DFT results

rev-vdW-DF2 run on CHCHCCH* → C₂H₂* + CHC* on Si-terminated IrSi(011) (b < a < c) finished: C-C distance in the transition state (breaking bond) = 2.21 Å, magnitude of the transition state's imaginary frequency (rigid slab) = 300 cm-1, net Bader charge on the adsorbate in the transition state = -1.62 e, zero-point correction to the forward barrier = -0.13 eV
rev-vdW-DF2 run on CH₂C(CH₂)N_ads → CH₂CN_ads + CH₂_ads on the Ni/Si-terminated (111) face of NiSi (areal density of preadsorbed Si = 13.0 nm⁻²), surface cell area 1.16 nm² (remark: the surface itself rearranges) finished: C-C distance in the transition state (breaking bond) = 2.38 Å, magnitude of the transition state's imaginary frequency (rigid slab) = 213 cm-1, net Bader charge on the adsorbate in the transition state = -3.17 e, zero-point correction to the forward barrier = -0.13 eV
rev-vdW-DF2 run on CH₃C(C)CHC(C)CH₂* → CH₃C(C)CH* + CH₂CC* on Ru(101̄5) finished: C-C distance in the transition state (breaking bond) = 2.06 Å, magnitude of the transition state's imaginary frequency (rigid slab) = 404 cm-1, net Bader charge on the adsorbate in the transition state = -1.35 e, zero-point correction to the forward barrier = -0.05 eV
rev-vdW-DF2 run on CHCCCCH* → CHCCC* + CH* on Mo(110) finished: C-C distance in the transition state (breaking bond) = 1.97 Å, magnitude of the transition state's imaginary frequency (rigid slab) = 445 cm-1, net Bader charge on the adsorbate in the transition state = -2.69 e, zero-point correction to the forward barrier = -0.06 eV
rev-vdW-DF2 run on CHCH₂CCCH* → CH₂CCCH* + CH* on Rh(211) finished: C-C distance in the transition state (breaking bond) = 1.93 Å, magnitude of the transition state's imaginary frequency (rigid slab) = 396 cm-1, net Bader charge on the adsorbate in the transition state = -0.75 e, zero-point correction to the forward barrier = -0.07 eV
rev-vdW-DF2 run on reaction cyclo[C(CC)CCHCHCH]* → CCHCHCHCCC* on Al/Ni-terminated NiAl(110) finished: C-C distance in the transition state (breaking bond) = 2.26 Å, magnitude of the transition state's imaginary frequency (rigid slab) = 263 cm-1, net Bader charge on the adsorbate in the transition state = -2.09 e, zero-point correction to the forward barrier = -0.09 eV
rev-vdW-DF2 run on CHCHCCO* → CHCHC* + CO* on Ir(111) finished: C-C distance in the transition state (breaking bond) = 1.81 Å, magnitude of the transition state's imaginary frequency (rigid slab) = 414 cm-1, net Bader charge on the adsorbate in the transition state = -0.57 e, zero-point correction to the forward barrier = -0.04 eV